First-principles data

- OH-terminated amorphous SiO2 (4.1 OH nm⁻²), reaction O-H* + Si(OH)(OtBu)3 → O-Si(OH)(OtBu)2* + tBuOH (Si(OH)(OtBu)3 = tris(tert-butoxy)(hydroxy)silane), 1.45 nm² cell: rev-vdW-DF2//r²SCAN+rVV10 (remark: r2SCAN+rVV10 missed its lab check on barriers; one patch of a glass that a learned potential made; the slab has a lower form) reaction barrier from the adsorbed state 1.37 eV, saddle-point energy relative to the isolated reactants -0.08 eV
- (110)-oriented silicon in which every top surface atom carries one H atom, etch step (*Si)(*SiH)2SiH + H(g) → (*SiH)2SiH2 + *Si• (H• breaking the Si-Si back bond), 1.25 nm² cell: r²SCAN+rVV10 (remark: this method missed its lab check on barriers; no saddle was found; semilocal DFT tends to lower or remove radicals' barriers) activation energy relative to the start of the reaction path 0.00 eV